PBEsol on HSE06 geometries gives Ta on Hf's site next to Y on Hf's site in monoclinic HfO2 (P21/c) (charge +1, spin 1/2, about C1 symmetry, nucleus: Hf with 7 O at 2.03 to 2.29 Å, 2.14 Å from the atom with the most spin) (remark: the isotropic part lacks core polarization) a Hf-177 isotropic HFCC of -12.1 MHz and a ¹⁷⁷Hf anisotropic hyperfine parameter b (A∥ = a + 2b) of -0.42 MHz.